With LDA + Landauer transport, we obtain for a junction of two B20-phase CoSi(001) electrodes separated by a layer of O with an areal density of 15.6 atoms nm⁻² (written bottom/top, parallel close-packed rows) (remark: the same calculation in r2SCAN missed its lab check on sharp joins of pure metals; an idealized interface; sensitive to the cell, as the crystal has few channels; may not be converged; its magnetic state is unsure; a lower structure may exist) a spin-up specific resistance of 168 fΩ m² and a specific resistance of the spin-down channel of 271 fΩ m².